Computed values

According to r2SCAN+rVV10, the reaction CH3* + H* → CH4(g) (recombinative desorption) at the two atoms of one dimer (Si-CH3 and Ge-H) on otherwise clean silicon (001)-(2×1) surface (2.36 nm² surface cell) (remark: other bonds change too; the surface rearranged as it relaxed) has a ZPE correction to the barrier of -0.08 eV and a difference in zero-point energy between the separated products and the reactant state (products minus reactant) of 0.00 eV.